DFT results

At the HSE06 hybrid DFT level, O at an interstitial site neighboring B substituting for C in 4H-SiC (No. 186) (4H polytype, charge 0, spin 1/2, on the hexagonal site of C, about Cs symmetry, nucleus: B with 1 O at 1.40 Å and 3 Si at 1.89 to 2.09 Å, part of the defect and with the most spin) (remark: this charge is never the stable one; in a test radical the isotropic part was over 25% off the all-electron value) shows an a_iso(¹¹B) of 26.0 MHz and a ¹¹B anisotropic hyperfine constant b (A∥ = a + 2b) of 30.0 MHz.

According to transition-state theory on optB88-vdW//r2SCAN+rVV10, the reaction O-H* + MoCl5 → O-MoCl4* + HCl at a full inhibitor layer of (dimethylamino)trimethylsilane (bound by SiMe3(NMe2) + H* → SiC3H9* + C2H7N; 2.0 per nm²), less one molecule per cell, on β-Si3N4(0001) with 6.0 OH and 6.0 NH per nm² (1.50 nm² cell, gas at 10 Pa) (remark: not checked against measurements; from a constrained structure, not a true saddle; the slab has a lower form; with estimated vibrations) has an Arrhenius activation energy of the reaction from the adsorbed state at 400 °C of 1.07 eV, a log10[k(400 °C)/s⁻¹] for the adsorbed precursor state reacting of 5.2, a log10(k_−1/s⁻¹) for the reverse step at 400 °C of 8.0 and a lg of the reactive collision probability at the surface at 400 °C of -1.5.

At the HSE06 on r2SCAN+rVV10 geometries level, an antiparallel bilayer of WSe2 in AbA CbC stacking (registry given bottom first, anions in caps) (remark: not checked against measurements) shows an absolute Γ-point VBM position (referenced to the vacuum above) of -5.458 eV, a proportion of the valence-band-edge state localised in layer 1 from the bottom of 50 %, a proportion of the valence-band-edge state localised in layer 2 from the bottom of 50 %, an energy of the conduction band bottom at K with the top-side vacuum level set to zero of -3.464 eV, a fraction of the CBM probability density in layer 1 from the bottom of 50 % and a fraction of the CBM probability density in layer 2 from the bottom of 50 %.

According to RPBE, a single Rh adatom on two layers of pseudomorphic Ru on Rh(111) (remark: not checked against measurements; the added element's arrangement is assumed) has a lowest hopping diffusion barrier of 0.426 eV.

At the transition-state theory on optB88-vdW//r2SCAN+rVV10 level, the reaction MoHOBr2* + H2 → MoH2OBr* + HBr on Si(100)-(2×1), with one H on each dimer atom, carrying the product of MoO2Br2 → MoOBr2(H)* + O* (with what it took from the surface in brackets) (cell footprint 1.18 nm², gas pressure set to 10 Pa) (remark: not checked against measurements) shows a log₁₀ of the net reaction rate per surface site (s⁻¹) at 150 °C, side reactions ignored of -8.7, a log₁₀ of the net reaction rate per surface site (s⁻¹) at 250 °C, side reactions ignored of -6.6, a log₁₀ of the net reaction rate per surface site (s⁻¹) at 350 °C, side reactions ignored of -5.1 and a log₁₀ of the net reaction rate per surface site (s⁻¹) at 450 °C, side reactions ignored of -4.0.

At the r2SCAN+rVV10 level, OH on AlN(0001) where each top Al atom carries either NH₂ (three in four) or NH₃ (one in four) (adsorbed as the whole molecule, 1.00 per square nanometre) (remark: the slab has an unscreened polarization field) shows a shortest adsorbate–surface O–N distance of 2.25 Å, a smallest H-acceptor separation among surface-donated N-H···O hydrogen bonds of 1.71 Å and a largest O-H bond length change upon adsorption of -0.009 Å.

According to HSE06 on r2SCAN geometries, an O atom (bonded to 2 In and 1 Zn; to 2 In and 2 Zn without the defect; 2.21 Å from the defect) at an O vacancy holding two H (charge +2; as one H on metal and a hydroxyl; the missing O was bonded to 1 In, 1 Ga and 1 Zn; nearest metals Zn at 1.7 Å, Ga at 2.0 Å, In at 2.8 Å, Zn at 3.3 Å and Zn at 3.3 Å) in amorphous InGaZnO_x (In/Ga/Zn molar ratio 5/1/6) (remark: such values missed their lab check; a learned potential made the glass) has an electric quadrupole coupling constant C_Q of the O-17 nucleus of 5.13 MHz.

At the CCSD(T)//ωB97X-D3(BJ) level, the gas-phase dissociative electron attachment e⁻ + PH(tBu) → P(tBu) + H⁻ (remark: not checked against measurements) shows a thermodynamic energy threshold E_thr at 0 K of 2.49 eV.

According to r2SCAN meta-GGA, an In atom (bonded to 6 O; 3.42 Å from the defect) at an O vacancy holding two H (charge +2; as one H on metal and a hydroxyl; the missing O was bonded to 2 Ga and 1 Zn; nearest metals Ga at 1.9 Å, Ga at 1.9 Å, Zn at 2.6 Å, In at 3.6 Å and Ga at 3.8 Å) in low-density a-InGaZnO₄ (ρ = 5.24 g/cm³) (remark: such values missed their lab check, which had only other elements; a learned potential made the glass) has a QCC C_Q for In-115 of -344 MHz and an EFG asymmetry parameter η of 0.10.

At the harmonic transition-state theory on RPBE//rev-vdW-DF2 level, the elementary step CCN* + * → C2* + N* on Ir(211) shows a log10 kf(200 °C) in s⁻¹ of -4.2, a log10 kf(300 °C) in s⁻¹ of -1.3, a log10 kf(400 °C) in s⁻¹ of 0.8 and a lg(k_rev/s⁻¹) at 300 °C, site-normalised, unit coverages of -8.0.

At the rev-vdW-DF2//r2SCAN+rVV10 level, the reaction SiH3Cl(g) → SiH2Cl* + H* (dissociative adsorption; SiH2Cl goes to the Ge atom and H to the Si atom) at the two atoms of one dimer (bare Si and bare Ge) on unpassivated, adsorbate-free Si(001) surface, 2×1 (slab model with a 2.36 nm² lateral cell) (remark: r2SCAN+rVV10 missed its lab check on barriers) shows an Ea from the adsorbed state of 0.34 eV, a transition-state energy relative to the separated reactants of -0.09 eV and a reverse barrier of 1.68 eV.

According to binary-encounter-Bethe (BEB) theory on Hartree-Fock orbitals with an ωB97M-V threshold, gaseous ReOCl3 (name: trichlorooxorhenium) (remark: not checked against measurements; Hartree-Fock's electronic state may differ from DFT's) has an electron-impact TICS at 10 eV of 0.0936 Å², an electron-impact TICS at 12 eV of 0.356 Å², an electron-impact TICS at 15 eV of 1.24 Å², an electron-impact TICS at 20 eV of 4.33 Å², an electron-impact TICS at 30 eV of 8.92 Å² and an electron-impact TICS at 50 eV of 12.9 Å².

According to r2SCAN meta-GGA, Nd-substituted wurtzite AlN (8.33% cation-site substitution) (zero stress, one Al₄₄Nd₄N₄₈ special quasirandom structure (SQS), single-domain) (remark: not checked against measurements) has a C11 of 345 GPa, a C12 of 135 GPa, a C13 of 109 GPa, a C33 of 338 GPa and a C44 of 103 GPa.

According to DD-r2SCAN, a Zr-site vacancy in ZrSiO₄ (No. 141) (lowest-energy configuration for each charge state) (remark: a doubtful state; not checked against measurements) has a trace of the relaxation volume tensor for q = -4, EF at the VBM of 12.9 Å3, a relaxation volume (charge state -4, electron reservoir at the CBM) of -4.3 Å3, a strain derivative of the defect formation energy, dE_f/dε, for biaxial tension in the (001) plane, q = -4, EF at the VBM of -161 meV/% and a strain derivative of the defect formation energy under uniaxial tension along [100], charge state -4, Fermi level at the VBM of -77 meV/%.

According to ωB97M-V//ωB97X-D3(BJ), gaseous AlMe(CH2tBu) (name: methyl(neopentyl)aluminium) (remark: not checked against measurements) has an adiabatic electron affinity (EA_a) of 1.03 eV.

At the BEEF-vdW on rev-vdW-DF2 geometries level, an ordered monolayer of the alkyne C20H38 (R-C≡CH → RCC* + ½ H2, R = octadecyl) on pristine Cu(111) (5.21 × 10¹⁴ molecules/cm², 2 per cell) (remark: not checked against measurements) shows a SAM formation energy per molecule vs the unfunctionalized surface and gas-phase precursor (negative if exothermic) of -1.19 eV and a WF of the uncoated surface of 4.99 eV.